Calculated properties

* BaAl2ZrO6 [R32], at p = 2 GPa: rigid-ion Morse (force field) lowest optical phonon at the zone centre (negative if imaginary) -231.4 cm⁻¹
* NbP [P6_3/mmc], initial structure: wurtzite: PET-OMat-S (machine-learned potential) formation energy -0.55 eV/atom
* CuMgO2 [P-6m2]: PBE+D3(BJ) formation energy -1.33 eV/atom
* ilmenite NaSbO3: DFT (PBE) (remark: doubtful: it includes the strain energy of another functional's geometry) formation energy -1.61 eV/atom
* Sm3Cr5GeO14 [P3]: r2SCAN meta-GGA (remark: 4f levels left out) calculated gap between filled and empty bands at the mesh's k-points, which can be wider than the band gap (0 if under 0.1 eV) 1.15 eV
* In2AlP2As [Imm2], -2% uniaxial strain along [010]: HSE06@PBE calculated band gap 1.77 eV
* AgSbTeSe [R3m], cell parameters taken from AuSbTeSe: LAK (remark: doubtful) density of states within about 0.2 eV of the Fermi level 0.083 states/eV per atom
* SrCaO2 [Pnma]: PBE0@PBE calculated band gap 5.50 eV
* SnGeSb4Te8 [P2/m], -0.75% [100] uniaxial strain: DFT-LDA (remark: doubtful: the gap is so narrow that the bands may be crossed or inverted) calculated band gap 0.14 eV
* BaMgHfTiO6 [F-43m]: DFT (PBEsol) density 6.322 g/cm³, mean distance to the nearest neighbour 2.130 Å, lattice constant a 7.982 Å, mean distance from the Mg site to its 12 nearest neighbours 2.822 Å
* PbTiCl6 [R3]: PBE+D3(BJ) static dielectric constant 13.4
* Ba4La2Fe6O13 [Fmmm]: PBE+U largest spin moment on one atom 3.650 μB
* Nb2W2Se7Te [Cm], biaxial ε∥ = +1.5%, (100) plane: DFT-LDA volume 21.4 Å³/atom
* La2TiNiO6 [Fm-3m]: DFT-LDA net magnetic moment 0.20 μB/atom
* ordered In0.5Al0.5N [P3m1]: GW (G0W0@PBE) calculated band gap 1.90 eV; vs measured: In0.5Al0.5N (alloy, wurtzite, P63mc): optical gap 2.56 eV (film, sputtered on sapphire, degenerate n-type 10^20-10^21 cm-3, Burstein-Moss shifted)
* Sr2HfTiO6 [P4/mmm], at 12 GPa: DFT (PBEsol) mean electron effective mass 0.56 m_e
* ZrSc3N4 [Pm-3m]: DFT (PBEsol) bulk modulus 232 GPa
* SnGe7 [P3m1]: DFT (PBEsol) bulk modulus 62 GPa
* Ta3SbO10 [Pm]: HSE06@PBE calculated band gap 2.63 eV
* Sr2TiNbO6 [Fm-3m]: DFT (PBEsol) formation energy -3.15 eV/atom
* AlBNP [Cm], +1% [001] uniaxial strain: DFT (PBEsol) volume 11.9 Å³/atom
* TiTe2, 2D slab: DFT-LDA work function 5.01 eV
* ordered Si1.5Ge0.5C [P3m1], at p = 4.5 GPa: LAK density of states within about 0.4 eV of the Fermi level 0.183 states/eV per atom
* InAl2P2As [Imm2]: PET-OMAD-S (machine-learned potential) bulk modulus 72 GPa
* Na2SeO [P6_3mc]: DFT-LDA formation energy -0.98 eV/atom
* ZnSnS2 [R3m]: AM05 mean electron effective mass 0.43 m_e
* Co3SeSn2Te [R3m], biaxial ε∥ = -4.5%, (10-10) plane: DFT (PBEsol) volume 16.1 Å³/atom
* In2Ga5AlN8 [P3m1], +0.8% biaxial strain in the (0001) plane: DFT (PBE) volume 12.8 Å³/atom
* Sn4ZnSe5 [I4/mmm]: r2SCAN meta-GGA formation energy -0.41 eV/atom
* ordered ZnS0.5Te0.5 [P-4m2]: PET-OMAD-S (machine-learned potential) volume 23.4 Å³/atom
* rock-salt AlAs: DFT (PBE) bulk modulus 82 GPa; vs measured: AlAs (zincblende, F-43m): bulk modulus 77 GPa
* ScTaAl2 [Pmn2_1], biaxial ε∥ = -2%, (001) plane: DFT (PBEsol) density of states within about 0.2 eV of the Fermi level 0.668 states/eV per atom, energy relative to the unstrained cell 8.100 meV/atom, mean in-plane stress, positive in tension -3.479 GPa